Calculated properties

[MACE-MPA-0 (machine-learned potential)] Ca₂MnBiO₆ (space group C2/m): average volume per atom = 13.1 Å³ per atom
[EAM (force field)] Co2NiAl4 (space group R3m): average volume per atom = 13.0 Å³ per atom